When MgZnSi2O6 in R3 is calculated with MACE-MPA-0 (machine-learned potential), the shear modulus (Hill average) is 89.53 GPa, the Young's modulus (Hill average) is 230.1 GPa, the elastic constant C11 is 392.2 GPa, the elastic constant C12 is 142.0 GPa, the elastic constant C13 is 71.87 GPa and the elastic constant C33 is 288.1 GPa. We ran GGA-PBEsol on Li4Cd2SnGeS8 in Pm and found that its volume is 21.6 Å³/atom. When a two-dimensional crystal of 3R-NbSe2 (number of layers: 3) is calculated with DFT-LDA (remark: doubtful: the k-mesh, or the interpolation on it, may be too coarse), the density of states within about 0.2 eV of the Fermi level is 0.875 states/eV per atom. When a (010) slab of In2Ga3P2As3 in Imm2, no. 44 (4.1 Å thick film) is calculated with LAK, the electron affinity is 3.58 eV. When a magnesium dopant on a tin site (Mg_{Sn}) in ordered Si0.5Ge0.25Sn0.25 in P-4m2, no. 115 (12.5% Mg doping, +2% biaxial strain in the (001) plane) is calculated with AM05 (remark: doubtful: the moment doesn't fit the electron count, so bands are partly filled on this k-mesh), the net spin moment of the cell is 0.863 μB and the largest spin moment on one atom is 0.043 μB. When YAg3AuIn in R3m, no. 160 is calculated with GGA-PBE (remark: doubtful: it includes the strain energy of another functional's geometry), the formation energy is -0.27 eV/atom. We ran GGA-PBE on the neutral silicon self-interstitial (Si_{i}) in ScInSi2O7 in C2, no. 5 (33-atom cell, chemical potentials of the pure elements) and found that its formation energy is 3.15 eV. As measured, Ag (phase not stated) has a work function of 4.1 eV (adjusted value, contact potential). We ran GGA-PBEsol on a (0001) slab of 2H-Ag (11.8 Å thick film) and found that its work function is 4.60 eV. We ran SCAN on LiNbN2 in R-3m and found that its volume is 10.4 Å³/atom. When TiSi2 (Fddd) is measured, the work function is 3.95 eV. We ran GGA-PBE on a (001) slab of C49 TiSi2 (3.6 Å thick film) and found that its work function is 4.32 eV. We ran r²SCAN on delta-TiH2 in Fm-3m, no. 225 and found that its density of states within about 0.4 eV of the Fermi level is 0.451 states/eV per atom. When the (311) surface of diamond cubic Si in Fd-3m (9.8 Å film, hydrogen-capped) is calculated with GGA-PBEsol, the ionization potential is 4.96 eV.